First-principles data

r2SCAN run on amorphous indium-gallium oxide (3:1 In:Ga), O atom (bonded to 2 In and 2 Ga; 3.68 Å from the defect) at an O vacancy holding two H (charge +2; as one H on metal and a hydroxyl; the missing O was bonded to 2 In and 2 Ga; nearest metals Ga at 1.8 Å, In at 2.4 Å, Ga at 2.4 Å, In at 2.4 Å and Ga at 3.4 Å) (remark: such values missed their lab check; a learned potential made the glass) finished: quadrupole coupling C_Q of ¹⁷O = 3.33 MHz, field-gradient asymmetry η = 0.19
HSE06 on r2SCAN geometries run on amorphous indium-gallium oxide (1:5 In:Ga), O atom (bonded to 3 Ga at 1.83 to 1.94 Å), quenched sample no. 6, free of defects (remark: such values missed their lab check; a learned potential made the glass) finished: quadrupole coupling C_Q of ¹⁷O = 5.84 MHz